{"formula": "cubic Ru₂Tl₂O₇", "sg": "Fd3̄m, cubic", "xc": "r²SCAN", "K0 [GPa]": 174}
{"formula": "La2MnPd9", "sg": "P4/mmm", "xc": "r²SCAN", "K0 [GPa]": 128}
{"formula": "CaRhSn2", "sg": "Cmcm", "xc": "r²SCAN", "K0 [GPa]": 75}
{"formula": "monoclinic La₆As₃P₂Te", "sg": "C2/m, monoclinic", "xc": "r2SCAN+rVV10", "K0 [GPa]": 72}
{"formula": "monoclinic NpCuO₄", "sg": "P2₁/c, monoclinic", "xc": "r²SCAN", "K0 [GPa]": 117}
{"formula": "AgCu2CoF8", "sg": "P1", "xc": "r2SCAN+U+rVV10", "K0 [GPa]": 68}
{"formula": "orthorhombic PtRh₅V₆", "sg": "Immm, orthorhombic", "xc": "r²SCAN", "K0 [GPa]": 218}
{"formula": "laihunite (Fe₃Si₂O₈)", "xc": "r2SCAN+U", "K0 [GPa]": 131}
{"formula": "scheelite-type CrHoO₄", "xc": "r2SCAN+U", "K0 [GPa]": 165}
{"formula": "rhombohedral Sc₈P₃OS₄", "sg": "R3̄m, rhombohedral", "xc": "r²SCAN", "K0 [GPa]": 107}
{"formula": "monoclinic Al₂Y₆La", "sg": "C2/m, monoclinic", "xc": "r²SCAN", "K0 [GPa]": 45}
{"formula": "Ca5TaN4F2", "sg": "Amm2", "xc": "r²SCAN", "K0 [GPa]": 72}